Simulation summary

Calculations on F–Si–O–Si(O)(O)–NH2 dimers at −1% strain with VASP (PBE, half hole) yield a N 1s core-level shift of 0.75 eV and a Si 2p binding energy shift of the left atom of 2.15 eV.

With r2SCAN ΔSCF with a full core hole, we obtain for the CH2-bridged dimer H2N–Si(NH)–CH2–Si–OH subjected to +0.5% strain a N 1s core-level shift of 0.68 eV and a right-atom Si 2p core level shift of 1.05 eV.

Calculations on the Si–NH–Si(NH) dimer terminated by F on the left and OCH3 on the right with VASP (PBE, initial state) yield a N 1s core-level shift of -0.14 eV and a right-atom Si 2p core level shift of 0.47 eV.